formula, space group, system, method, mean lattice thermal conductivity in HSE06 at 300 K [W/(m K)], "mean width of the phonons, as a share of their frequency, in HSE06 at 300 K [%]", share of the lattice thermal conductivity that is tunnelling between modes at 300 K by the Boltzmann equation in HSE06 [%]
Cu2Ta4O11, "C2/c, No. 15", temperature: 300, Boltzmann equation in the hybrid HSE06, 2.68, 2.9, 24.11